Compound	Space group	Theory	Scattering efficiency of the strongest Raman line between 1500 and 3000 cm⁻¹ [10⁻⁹ per cm and steradian]
SrIrH7	P21/m	r2SCAN+rVV10	2201.3